First-principles data

| crystal | space group | functional | remark | result |
|---|---|---|---|---|
| AgGa2BiTe2 | I-4m2, #119 | PBEsol | - | C44 23.62 GPa; Poisson's ratio (Voigt–Reuss–Hill average) 0.333; vL (polycrystal) 3.258 km/s; polycrystalline shear wave velocity 1.630 km/s; Debye characteristic temperature from elastic data 174.1 K |
| RhCu4Al5 | P4/m, #83 | PET-OMAD-S (machine-learned potential) | doubtful: it relaxed to a cell whose proportions differ from the given one's by over 8% | C44 77.85 GPa; Poisson's ratio (Voigt–Reuss–Hill average) 0.362; vL (polycrystal) 5.409 km/s; polycrystalline shear wave velocity 2.518 km/s; Debye characteristic temperature from elastic data 359.4 K |
| AgPdSn2 | P4/mmm, #123 | PBEsol | - | C44 -9.95 GPa |
| BeZn3S4 | P-43m, #215 | PBEsol | - | C44 54.19 GPa; Poisson's ratio (Voigt–Reuss–Hill average) 0.291; vL (polycrystal) 5.937 km/s; polycrystalline shear wave velocity 3.221 km/s; Debye characteristic temperature from elastic data 409.4 K |
| TiRh2Pd | P4/mmm, #123 | PET-OMAD-S (machine-learned potential) | - | C44 154.7 GPa; Poisson's ratio (Voigt–Reuss–Hill average) 0.275; vL (polycrystal) 6.016 km/s; polycrystalline shear wave velocity 3.354 km/s; Debye characteristic temperature from elastic data 462.5 K |
| Be2SnGeP4 | I-4 | PET-OMat-S+D3(BJ) (machine-learned potential) | - | C44 70.26 GPa; Poisson's ratio (Voigt–Reuss–Hill average) 0.222; vL (polycrystal) 6.439 km/s; polycrystalline shear wave velocity 3.847 km/s; Debye characteristic temperature from elastic data 481.9 K |
| Mn2Fe2Ni | I4mm | MEAM (force field) | - | C44 65.34 GPa; Poisson's ratio (Voigt–Reuss–Hill average) 0.362; vL (polycrystal) 5.315 km/s; polycrystalline shear wave velocity 2.470 km/s; Debye characteristic temperature from elastic data 362.6 K |
| YTiC | P4/nmm | MACE-MPA-0 (machine-learned potential) | - | C44 52.31 GPa; Poisson's ratio (Voigt–Reuss–Hill average) 0.253; vL (polycrystal) 5.598 km/s; polycrystalline shear wave velocity 3.220 km/s; Debye characteristic temperature from elastic data 410.8 K |
| NiZnSi | P42/mmc, #131 | SevenNet-0 (machine-learned potential) | - | C44 26.35 GPa; Poisson's ratio (Voigt–Reuss–Hill average) 0.400; vL (polycrystal) 5.119 km/s; polycrystalline shear wave velocity 2.091 km/s; Debye characteristic temperature from elastic data 290.8 K |
| LaCuAl6 | P4/mmm, #123 | PET-OMAD-S (machine-learned potential) | - | C44 33.83 GPa; Poisson's ratio (Voigt–Reuss–Hill average) 0.309; vL (polycrystal) 5.371 km/s; polycrystalline shear wave velocity 2.822 km/s; Debye characteristic temperature from elastic data 353.8 K |
| Sc4Al3 | P6/mmm, #191 | PET-OMat-S (machine-learned potential) | - | C44 31.52 GPa; Poisson's ratio (Voigt–Reuss–Hill average) 0.269; vL (polycrystal) 6.089 km/s; polycrystalline shear wave velocity 3.424 km/s; Debye characteristic temperature from elastic data 414.4 K |
| Cu7Co | Fm-3m | HSE06 | not the ground state | C44 81.72 GPa; maximum local spin moment 2.050 μB; Poisson's ratio (Voigt–Reuss–Hill average) 0.306; vL (polycrystal) 4.847 km/s; polycrystalline shear wave velocity 2.563 km/s; Debye characteristic temperature from elastic data 371.4 K |